compound	case	functional	remark	log₁₀ of the equilibrium fractional surface coverage of the undissociated molecule at 250 °C, reactions excluded
amine-functionalized monoclinic HfO2(001) bearing 3.8 bridging NH2 and 3.8 bridging OH groups per square nanometer	HfCl4 adsorbed, supercell area 1.06 nm², p_gas = 10 Pa	transition-state theory on r2SCAN+rVV10	not checked against measurements; the slab has a lower form	0.0